compound & space group & system & theory & remark & result \\
\hline
Sc4ZrP5 & P6_3/mmc, No. 194 & pair: Sc Zr & PET-MAD, in a cluster expansion on structures that the potential relaxed and DFT didn't & - & disordering temperature by a learned potential's cluster expansion 1090 K; share of antisites at 1000 K by a learned potential's cluster expansion 27.8 %; ordering energy by a learned potential's cluster expansion 23 meV per atom \\
SrCaYInTe4 & P2/m & pair: Ca Sr & PET-MAD, in a cluster expansion on structures that the potential relaxed and DFT didn't & - & disordering temperature by a learned potential's cluster expansion 200 K; temperature of full disorder by a learned potential's cluster expansion 210 K; share of antisites at 1000 K by a learned potential's cluster expansion 50 %; ordering energy by a learned potential's cluster expansion 3 meV per atom \\
Zr2TiB6 & P6/mmm, No. 191 & pair: Ti Zr & PET-MAD, in a cluster expansion on structures that the potential relaxed and DFT didn't & for two elements that lie mostly apart & disordering temperature by a learned potential's cluster expansion 1160 K; temperature of full disorder by a learned potential's cluster expansion 1200 K \\
FeCo3Si8 & Pm-3m, No. 221 & pair: Co Fe & PET-OMATPES, in a cluster expansion on structures that the potential relaxed and DFT didn't & - & disordering temperature by a learned potential's cluster expansion 60 K; temperature of full disorder by a learned potential's cluster expansion 60 K; share of antisites at 1000 K by a learned potential's cluster expansion 75 %; ordering energy by a learned potential's cluster expansion 2 meV per atom \\